DFT results

Task: estimate the DFT (PBEsol) result for KYZnCl6 [P312].
Answer: C33 15.15 GPa, C44 7.10 GPa, Poisson's ratio (Voigt–Reuss–Hill average) 0.322, longitudinal wave speed cL in a polycrystal 3.186 km/s, transverse wave speed cT in a polycrystalline solid 1.634 km/s and θD^el 178.3 K

Q: What does r2SCAN meta-GGA give for chalcopyrite copper aluminum diselenide?
A: The C33 is 100.4 GPa, the C44 is 43.15 GPa, the Poisson's ratio (Voigt–Reuss–Hill average) is 0.308, the longitudinal wave speed cL in a polycrystal is 4.880 km/s, the transverse wave speed cT in a polycrystalline solid is 2.568 km/s and the θD^el is 307.0 K.

Q: What does r2SCAN meta-GGA give for BaCaAsBr [R3̄m]?
A: The C33 is 29.15 GPa, the C44 is 22.62 GPa, the Poisson's ratio (Voigt–Reuss–Hill average) is 0.300, the longitudinal wave speed cL in a polycrystal is 3.483 km/s, the transverse wave speed cT in a polycrystalline solid is 1.861 km/s and the θD^el is 189.1 K.

Task: estimate the DFT (PBEsol) result for the potassium sodium yttrium chloride KNa₂YCl₆ [R3].
Answer: C33 26.51 GPa, C44 8.62 GPa, Poisson's ratio (Voigt–Reuss–Hill average) 0.337, longitudinal wave speed cL in a polycrystal 3.528 km/s, transverse wave speed cT in a polycrystalline solid 1.749 km/s and θD^el 193.6 K